DFT results

Formula  Space group  Case  Method  Cleavage energy E_cl [J/m²]
monoclinic TaMo2S6  Cm  2D sheet, 2-layer stack  r2SCAN+D3(BJ)-ATM  0.4
trigonal YGaI  P-3m1  2D sheet, 1L  optB88-vdW  0.3